Calculated properties

Cd4BeTe5 (I-4, No. 82) / HSE06 / strongest IR peak position in HSE06 412 cm⁻¹ / maximum IR mode intensity calculated with HSE06 672 km/mol per formula unit / volume-normalized sum of all IR mode intensities calculated with HSE06 5.85 km/mol per Å³ / fraction of the total IR intensity in the strongest line (HSE06) 36 % / highest Γ-point phonon frequency without LO–TO splitting (HSE06) 412 cm⁻¹
ilmenite-type MgSnO3 (R-3, No. 148), (0001)-oriented surface / r2SCAN+rVV10 / ionization energy 6.21 eV